Task: estimate the rev-vdW-DF2 result for Si4Se3S in P1.
Answer: SiSe–SiS mixing energy (Cmc21 endmembers as reference) 3.097 meV per atom